Calculated properties

DFT (PBE) gives a nanosheet of NbReS6W (biaxially strained in plane by +3.6%) an electron effective mass of 1.13 m0.

DFT (PBEsol) predicts that S5Se2Zn7 (space group I-4m2) has an electron effective mass of 0.14 m0.

DFT (PBEsol) gives ordered In1.5Al0.5O3 (space group R3) an electron effective mass of 0.20 m0.

PBEsol+U predicts that chalcopyrite zinc silicon diarsenide ((100) plane strained biaxially by -1%) has an electron effective mass of 0.34 m0.

DFT (PBEsol) gives Cs5Cl3Br2 (space group Cmmm) (-1% uniaxial strain along [010]) an electron effective mass of 0.32 m0.

SCAN gives ditantalum pentoxide (Ta2O5) (space group Cmmm) ((001) plane strained biaxially by +1.6%) (remark: doubtful) an electron effective mass of 0.42 m0.

DFT-LDA predicts that AsBiClCu (space group R3m) (remark: doubtful) has an electron effective mass of 0.08 m0.

DFT (PBEsol) predicts that Pb3S2Se (space group P-3m1) (remark: doubtful) has an electron effective mass of 0.12 m0.

rev-vdW-DF2 predicts that CsKGe2Br6 (space group Pm) (-1% uniaxial strain along [100]) has an electron effective mass of 0.57 m0.

DFT (PBE) predicts that LaO8Ta2Y (space group C2) (remark: doubtful) has an electron effective mass of 1.34 m0.

DFT-LDA predicts that PbS2Zn (space group P-6m2) has an electron effective mass of 0.20 m0.

vdW-DF-C09 gives LuTe2Tl (space group I4/mcm) an electron effective mass of 0.26 m0.

Measurements on unstrained BaTiO3 (phase not stated) find an electron mass of 10 m_e (smallest effective mass, slightly oxygen-deficient). WC gives BaTiO3 (space group C2221) (+1.5% uniaxial strain along [001], other dimensions held) an electron effective mass of 0.87 m0.

PW91 predicts that aluminum orthoniobate (AlNbO4) (space group P2_1/c) (9 GPa) (remark: doubtful) has an electron effective mass of 1.12 m0.

DFT (PBE) gives Zn4GeSiO8 (space group I-4) an electron effective mass of 0.30 m0.

mBJ predicts that GaAl2As3 (space group Imm2) (-3.6% uniaxial strain along [100]) (remark: doubtful) has an electron effective mass of 0.38 m0.